DFT results

We ran LAK on r²SCAN geometries on an O atom (bonded to 2 Ga and 1 Zn; 2.69 Å from the defect) at interstitial H (charge -1; as H on metal; nearest metals Zn at 1.7 Å, Ga at 1.8 Å, Zn at 3.1 Å, Zn at 3.2 Å and Ga at 3.2 Å) in Ga-Zn-O in the amorphous phase (Ga:Zn at. ratio 1:1) (remark: such values missed their lab check; a learned potential made the glass; usually not the lowest form at this charge) and found that its quadrupole coupling C_Q of ¹⁷O is 4.14 MHz. We ran r²SCAN with semicore states on an O atom (bonded to 1 In and 2 Ga at 1.87 to 2.20 Å) in In-Ga-O in the amorphous phase (In:Ga at. ratio 3:1) (melt-quench model no. 5, without defects) (remark: such values missed their lab check; a learned potential made the glass) and found that its quadrupole coupling C_Q of ¹⁷O is 3.82 MHz. We ran LAK on r²SCAN geometries on an O atom (bonded to 3 Zn at 1.89 to 1.91 Å) in amorphous In-Ga-Zn oxide (In:Ga:Zn = 2:1:3) (defect-free, quenched sample 7) (remark: such values missed their lab check; a learned potential made the glass) and found that its quadrupole coupling C_Q of ¹⁷O is 4.20 MHz. We ran LAK on r²SCAN geometries on an O atom (bonded to 2 Ga and 2 Zn; 2.65 Å from the defect) at an O vacancy with one H 2.1 Å away (charge +1; as H on metal; the missing O was bonded to 3 Ga; the metals nearest to the vacant site are Ga at 1.9 Å, Ga at 2.2 Å, Ga at 2.4 Å, Zn at 2.6 Å and Zn at 2.7 Å) in Ga-Zn-O in the amorphous phase (Ga:Zn at. ratio 1:2) (remark: such values missed their lab check; a learned potential made the glass) and found that its quadrupole coupling C_Q of ¹⁷O is -2.22 MHz. We ran HSE06 on r²SCAN geometries on an O atom (neighbours In at 2.05 Å (which has 4 O), In at 2.15 Å (5 O), In at 2.25 Å (5 O), In at 2.38 Å (6 O); 2.63 Å from the defect) at an O vacancy (charge +2; the missing O was bonded to 2 In and 2 Zn; nearest metals Zn at 2.3 Å, In at 2.4 Å, In at 2.4 Å, Zn at 2.7 Å and In at 3.8 Å) in In-Zn-O in the amorphous phase (In:Zn at. ratio 5:1) (remark: such values missed their lab check; a learned potential made the glass) and found that its quadrupole coupling C_Q of ¹⁷O is -1.80 MHz and its field-gradient asymmetry η is 0.67. When an O atom (bonded to 2 In and 2 Ga; 3.39 Å from the defect) at an O vacancy (charge +2; the missing O was bonded to 3 In and 1 Ga; nearest metals In at 2.4 Å, In at 2.5 Å, Ga at 2.7 Å, In at 2.7 Å and Ga at 3.2 Å) in In-Ga-O in the amorphous phase (In:Ga at. ratio 1:1) is calculated with HSE06 on r²SCAN geometries (remark: such values missed their lab check; a learned potential made the glass; the structure isn't a minimum in HSE06; the sign means little, as η is near 1), the quadrupole coupling C_Q of ¹⁷O is 3.32 MHz. We ran HSE06 on r²SCAN geometries on an O atom (bonded to 3 Ga; 3.36 Å from the defect) at interstitial H (charge -1; as H on metal; nearest metals Ga at 1.7 Å, Ga at 1.9 Å, In at 3.3 Å, Ga at 3.4 Å and Ga at 3.4 Å) in In-Ga-O in the amorphous phase (In:Ga at. ratio 1:2) (remark: such values missed their lab check; a learned potential made the glass; usually not the lowest form at this charge) and found that its quadrupole coupling C_Q of ¹⁷O is 6.99 MHz. We ran r²SCAN with semicore states on an O atom (bonded to 1 In and 2 Zn at 1.98 to 2.07 Å) in In-Zn-O in the amorphous phase (In:Zn at. ratio 1:2) (melt-quench model no. 4, without defects) (remark: such values missed their lab check; a learned potential made the glass) and found that its quadrupole coupling C_Q of ¹⁷O is 3.54 MHz. We ran LAK on r²SCAN geometries on an O atom (bonded to 1 Ga and 2 Zn; 2.96 Å from the defect) at interstitial H (charge +1; as a hydroxyl; nearest metals Ga at 2.4 Å, Ga at 2.5 Å, In at 2.6 Å, Ga at 2.7 Å and In at 3.0 Å) in a-InGaZnO (In:Ga:Zn = 1:2:1) (remark: such values missed their lab check; a learned potential made the glass) and found that its quadrupole coupling C_Q of ¹⁷O is 4.30 MHz. We ran r²SCAN with semicore states on an O atom (bonded to 2 Ga and 1 Zn at 1.86 to 2.09 Å) in Ga-Zn-O in the amorphous phase (Ga:Zn at. ratio 2:1) (melt-quench model no. 8, without defects) (remark: such values missed their lab check; a learned potential made the glass) and found that its quadrupole coupling C_Q of ¹⁷O is 5.65 MHz. When an O atom (bonded to 3 In and 1 Zn at 1.99 to 2.31 Å) in a-InGaZnO (In:Ga:Zn = 2:1:1) (melt-quench model no. 8, without defects) is calculated with LAK on r²SCAN geometries (remark: such values missed their lab check; a learned potential made the glass), the quadrupole coupling C_Q of ¹⁷O is -2.92 MHz. We ran LAK on r²SCAN geometries on an O atom (bonded to 2 Ga and 1 Zn; 3.82 Å from the defect) at interstitial H (charge -1; as H on metal; nearest metals Ga at 1.5 Å, Zn at 2.1 Å, Ga at 2.5 Å, Ga at 2.8 Å and Ga at 2.9 Å) in Ga-Zn-O in the amorphous phase (Ga:Zn at. ratio 5:1) (remark: such values missed their lab check; a learned potential made the glass; usually not the lowest form at this charge) and found that its quadrupole coupling C_Q of ¹⁷O is 5.89 MHz. We ran r²SCAN on an O atom (bonded to 2 In, 1 Ga and 1 Zn; 3.04 Å from the defect) at interstitial H (charge -1; as H on metal; nearest metals In at 1.9 Å, In at 2.1 Å, Zn at 2.7 Å, Zn at 2.9 Å and In at 3.1 Å) in a-InGaZnO (In:Ga:Zn = 5:1:6) (remark: such values missed their lab check; a learned potential made the glass; usually not the lowest form at this charge) and found that its quadrupole coupling C_Q of ¹⁷O is -2.21 MHz and its field-gradient asymmetry η is 0.60. When an O atom (bonded to 1 In and 2 Ga; 2.58 Å from the defect) at interstitial H (charge -1; as H on metal; nearest metals In at 1.7 Å, Ga at 2.6 Å, In at 2.8 Å, In at 3.0 Å and In at 3.4 Å) in In-Ga-O in the amorphous phase (In:Ga at. ratio 2:1) is calculated with LAK on r²SCAN geometries (remark: such values missed their lab check; a learned potential made the glass; usually not the lowest form at this charge; includes a lasting rearrangement of the glass), the quadrupole coupling C_Q of ¹⁷O is 5.36 MHz. We ran LAK on r²SCAN geometries on an O atom (bonded to 3 In; 3.56 Å from the defect) at interstitial H (charge -1; as a hydroxyl; nearest metals Zn at 2.3 Å, Zn at 2.4 Å, In at 2.5 Å, Zn at 2.7 Å and Ga at 2.8 Å) in a-InGaZnO (In:Ga:Zn = 5:1:3) (remark: such values missed their lab check; a learned potential made the glass; the structure isn't a minimum in HSE06; it may ionize in a larger cell; metals trap two of the electrons, and in HSE06 such forms are almost never as stable as charge +1; includes a lasting rearrangement of the glass) and found that its quadrupole coupling C_Q of ¹⁷O is 4.20 MHz. We ran HSE06 on r²SCAN geometries on an O atom (bonded to 2 Ga and 2 Zn; 2.55 Å from the defect) at an O vacancy holding two H (charge 0; as two H on metals; the missing O was bonded to 2 Ga and 1 Zn; nearest metals Ga at 1.8 Å, Ga at 1.9 Å, Zn at 2.5 Å, Ga at 2.6 Å and Zn at 3.2 Å) in a-InGaZnO (In:Ga:Zn = 1:3:6) (remark: such values missed their lab check; a learned potential made the glass) and found that its quadrupole coupling C_Q of ¹⁷O is 2.34 MHz.